Computed values

Within r²SCAN, cubic perovskite rubidium trifluorocadmate is found to have a ρ_calc of 4.92 g/cm^3, a ΔE vs. competing phases of -29 meV atom⁻¹ and a cohesive energy (E_coh) of 3.60 eV atom⁻¹. As measured, RbCdF3 (Pm-3m) has a density of 4.971 g/cm³ (perovskite (cubic), 298 K, X-ray).
Within GGA-PBE, B2 lanthanum monotelluride is found to have a ρ_calc of 7.22 g/cm^3, a ΔE vs. competing phases of 126 meV atom⁻¹, a cohesive energy (E_coh) of 4.79 eV atom⁻¹ and an electronic DOS g(E_F) of 0.72 per eV per atom. Experimentally, LaTe (cubic, Fm-3m) has a density of 6.68 g/cm³ (theoretical density).
Within r²SCAN, cubic GdB₉ [#221] is found to have a ρ_calc of 4.62 g/cm^3, a ΔE vs. competing phases of 1748 meV atom⁻¹, a cohesive energy (E_coh) of 4.57 eV atom⁻¹ and an electronic DOS g(E_F) of 0.31 per eV per atom.
CsAuO [Cmcm] was studied in r²SCAN, where its ρ_calc equals 6.23 g/cm^3, its ΔE vs. competing phases equals 36 meV atom⁻¹ and its cohesive energy (E_coh) equals 3.23 eV atom⁻¹. Experimentally, CsAuO (tetragonal, KAgO type, I-4) has a density of 7.26 g/cm³ (directly measured density).
Within r2SCAN+U, monoclinic Cd₂CoFeO₆ [#14] is found to have a ρ_calc of 6.88 g/cm^3 and a ΔE vs. competing phases of 127 meV atom⁻¹.
Within r2SCAN+rVV10, orthorhombic NpTiO₅ [#17] is found to have a ρ_calc of 6.63 g/cm^3 and a cohesive energy (E_coh) of 6.42 eV atom⁻¹.
LiFe5O8 [P4332] was studied in r2SCAN+U, where its ρ_calc equals 4.74 g/cm^3 and its ΔE vs. competing phases equals -16 meV atom⁻¹. In experiments on it, the density is 4.752 g/cm³ (inverse spinel).
Within r2SCAN+U, trigonal NaLi₂FeF₆ [#163] is found to have a ρ_calc of 3.02 g/cm^3 and a ΔE vs. competing phases of 39 meV atom⁻¹.
Within GGA-PBE, Cs2PtO2 [Cmcm] is found to have a ρ_calc of 6.29 g/cm^3, a ΔE vs. competing phases of 127 meV atom⁻¹ and a cohesive energy (E_coh) of 3.56 eV atom⁻¹.
Within r²SCAN, tetragonal La₂PtCuGe₆ [#99] is found to have a ρ_calc of 8.09 g/cm^3, a cohesive energy (E_coh) of 4.70 eV atom⁻¹ and an electronic DOS g(E_F) of 0.252 per eV per atom.
Within r2SCAN+rVV10, triclinic Pd₃Si₄Br₂₂ [#2] is found to have a ρ_calc of 3.83 g/cm^3, a ΔE vs. competing phases of 40 meV atom⁻¹ and a cohesive energy (E_coh) of 2.94 eV atom⁻¹.
ThOF2 [Pm] was studied in r²SCAN, where its ρ_calc equals 7.65 g/cm^3, its ΔE vs. competing phases equals 68 meV atom⁻¹ and its cohesive energy (E_coh) equals 6.92 eV atom⁻¹. In the lab, ThOF2 (phase not stated) shows a density of 9.1 g/cm³.